With GGA-PBE, we obtain for Ta3CN2 (space group No. 38) (+0.75% uniaxial strain along [010]) a cell volume per atom of 12 Å³ per atom.